r²SCAN run on Si vacancy near the interface of nitrided SiO2 on Si0.75Ge0.25(110) strained to Si, 2.7 angstroms inside the Si0.75Ge0.25 from interface 1, at a site with 2 Ge and 2 Si bonds (remark: one site in one model; shallow levels aren't counted; a nearby site is lower; a lower state of another sort isn't counted; the defect moves or rebonds away from this site; includes a wider rearrangement of the stack; its rebonding leaves an atom further out short of a bond) finished: q(EF = E_VBM), Si0.75Ge0.25 = 0.00 e, stable charge state at the CBM of Si0.75Ge0.25 = -1 e